Computed values

We ran r2SCAN meta-GGA on Hf2Ti2MoIr3 in I-4m2 and found that its average volume per atom is 16.2 A^3/atom.

We ran HSE06 hybrid DFT on PbHg3SSe3 in P3m1 (-1.5% equibiaxial strain in (0001)) and found that its average volume per atom is 30.4 A^3/atom.

When Kr (krypton) in P63/mmc (uniaxial [1-100] strain of -1%) is calculated with HSE06+D3, the average volume per atom is 55.5 A^3/atom.

We ran HSE06 hybrid DFT on MgZnSSe in P2/m (at a pressure of 3 GPa) and found that its average volume per atom is 17.7 A^3/atom.

We ran PET-OMat-S (machine-learned potential) on HfAu5 in Cmmm and found that its average volume per atom is 18.4 A^3/atom.

When HfSnSe2Te2 in P3m1 (at a pressure of 3 GPa) is calculated with rev-vdW-DF2, the average volume per atom is 26.1 A^3/atom.

We ran MACE-MPA-0 (machine-learned potential) on Ti2V2C3N in R-3m and found that its average volume per atom is 9.4 A^3/atom.

We ran GGA-PBEsol on In2VF6 in C2/m and found that its average volume per atom is 16.2 A^3/atom.

When Nb2TiTa2C5 in R3m is calculated with r2SCAN meta-GGA, the average volume per atom is 11.0 A^3/atom.

We ran GGA-PBEsol on FeNiF6 in R-3 (at a pressure of 4 GPa) and found that its average volume per atom is 10.7 A^3/atom.

When TiCo4Ge3 in I4/mmm is calculated with r2SCAN meta-GGA (remark: doubtful), the average volume per atom is 12.2 A^3/atom.

When Ru2As3P in Pm is calculated with r2SCAN meta-GGA, the average volume per atom is 16.3 A^3/atom.